Computed values

We ran r2SCAN+rVV10 on CoNiSn (P63/mmc) and found that its ΔHf is 0.1 eV per atom.

We ran r2SCAN+U on V2SiO5 (Fddd) and found that its min(E_non-FM) − EFM is -101 meV per magnetic atom.